glassy SiC₁.₈₆₇N₀.₄₆₇ (density 2.681 g/cm³) by r2SCAN+rVV10 (remark: a learned potential made the glass) -> Young's modulus 248 GPa, mean coordination 3.48, mean bond length 1.724 Å, formation energy 0.135 eV/atom, pressure -0.48 GPa
glassy Si₁₈.₇La₁₂.₇Mg₆O₆₂.₅ by r2SCAN with HSE06's shift (remark: a learned potential made the glass) -> refractive index at 633 nm 1.753
glassy Al₂₉.₅Zr₅.₈Si₃.₅O₅₇.₅N₃.₇ by DFT (r2SCAN) (remark: a learned potential made the glass) -> static dielectric constant 10.7
glassy Ta₁₉.₃Zr₁₀.₈O₆₉.₉ by DFT (r2SCAN) (remark: a learned potential made the glass) -> static dielectric constant 21.8
glassy Si₂₂.₉Mg₁₉.₅O₄₂N₁₅.₅ by r2SCAN with HSE06's shift (remark: a learned potential made the glass) -> theoretical Tauc gap 5.18 eV, refractive index at 633 nm 1.712
glassy Mg₁₄.₆Al₁₄.₂Hf₁₁.₈O₅₉.₄ by r2SCAN+rVV10 (remark: a learned potential made the glass) -> density 5.461 g/cm³, Young's modulus 147 GPa, mean coordination of the cations 5.18, mean bond length 1.986 Å, formation energy -3.31 eV/atom
glassy Hf₁₇.₃Ti₁₆O₆₆.₇ by r2SCAN with HSE06's shift (remark: a learned potential made the glass) -> theoretical Tauc gap 4.16 eV, refractive index at 633 nm 2.271
amorphous Hf51Ti30Y19 oxide by DFT (r2SCAN) (remark: a learned potential made the glass) -> static dielectric constant 20.3
glassy ITZO (Sn:In:Zn = 80:12:8) by r2SCAN+rVV10 (remark: a learned potential made the glass) -> density 6.458 g/cm³, Young's modulus 125 GPa, mean coordination of the cations 5.71, mean bond length 2.073 Å, formation energy -1.73 eV/atom
glassy Hf₁₉.₇Ti₇.₁Si₃.₇Y₃.₄O₆₆.₁ by r2SCAN with HSE06's shift (remark: a learned potential made the glass) -> theoretical Tauc gap 4.48 eV, refractive index at 633 nm 2.077
amorphous In58Si23Sn13Ga6 oxide by r2SCAN with HSE06's shift (remark: a learned potential made the glass) -> refractive index at 633 nm 1.945
glassy Si₁₆.₃Zr₈.₃Al₈Ti₂.₁O₆₅.₃ by r2SCAN+rVV10 (remark: a learned potential made the glass) -> density 3.267 g/cm³, Young's modulus 88.9 GPa, mean coordination of the cations 4.67, mean bond length 1.837 Å, formation energy -3.17 eV/atom
glassy Sn₂₄.₆Ga₁₀.₅O₆₄.₉ by r2SCAN with HSE06's shift (remark: a learned potential made the glass) -> refractive index at 633 nm 2.023
glassy germanium-antimony-sulfur (14 at.% Ge, 37 at.% Sb and 49 at.% S) by r2SCAN with HSE06's shift (remark: a learned potential made the glass) -> refractive index at 1550 nm 3.329
glassy Si₃₁.₅Sr₂.₇O₆₅.₈ by hybrid DFT (HSE06) (remark: a learned potential made the glass) -> theoretical gap with tail states 5.67 eV
glassy germanium-arsenic-antimony-tellurium (18 at.% Ge, 27 at.% As, 5 at.% Sb and 50 at.% Te) by r2SCAN with HSE06's shift (remark: a learned potential made the glass; this method failed a lab check: Tauc gap, between like materials) -> theoretical Tauc gap 0.662 eV